Computed values

Ti5Ge3 in P-31m, #162, Sn_Ge, 1 in 18 by r2SCAN+D3(BJ) (remark: doubtful: it includes the strain energy of another functional's geometry) -> substitution energy 1.3 eV
W5MoIr5Cu in Pm, #6, Re_W (site 5 of 5), 1 in 10 by PBEsol -> substitution energy -0.1 eV
CsB3H3 in Fm-3m, #225, Al_B, 1 in 24 by rSCAN (remark: doubtful: it includes the strain energy of another functional's geometry) -> substitution energy 1.9 eV
Ca4Al6O13 in I-43m, Ti substituting for Al, 1 in 12 by MACE-MPA-0 (machine-learned potential) -> substitution energy 0.5 eV
ruthenium(IV) oxide in Pa-3, #205, Y_Ru, 1 in 8 by PBEsol -> substitution energy -5.0 eV
Zr2GaN in P63/mmc, Nb substituting for Zr, 1 in 16 by r²SCAN (remark: doubtful) -> substitution energy 1.0 eV
Ba2Pt5Au5 in Pmmm, #47, Sr_Ba (next to 6 Au and 12 Pt), 1 in 4 by HSE06 -> substitution energy 0.0 eV
Fr2NaAsBr6 in Fm-3m, #225, Ti_As, 1 in 4 by HSE06 (remark: doubtful: it includes the strain energy of another functional's geometry) -> substitution energy -4.4 eV
L12 Fe3Pt, Sb_Fe, 1 in 24 by PET-OMat-S (machine-learned potential) -> substitution energy 0.4 eV
MgPb4S5 in C2/m, #12, Sb_Pb (site 1 of 2), 1 in 12 by r2SCAN+rVV10 -> substitution energy 1.7 eV
A15 Nb3Te, N_Te, 1 in 8 by r²SCAN -> substitution energy 2.7 eV
sulphotsumoite (Bi3Te2S), Nb_Bi (next to 3 S), 1 in 18 by LDA (remark: doubtful: it includes the strain energy of another functional's geometry) -> substitution energy 0.1 eV
V3Mo5N8 in P-3m1, #164, B_N (next to 3 Mo and 3 V), 1 in 16 by OFR2 (remark: doubtful: it includes the strain energy of another functional's geometry) -> substitution energy 1.7 eV
SrMgSc2Au4 in R-3m, #166, W_Sc, 1 in 8 by MACE-MPA-0 (machine-learned potential) -> substitution energy 3.8 eV
clausthalite (lead selenide), Mo_Pb, 1 in 16 by r2SCAN+rVV10 (remark: doubtful) -> substitution energy 2.3 eV
Cu2HgGeSe2Te2 in C2, #5, As_Te, 1 in 8 by HSE06 -> substitution energy 1.0 eV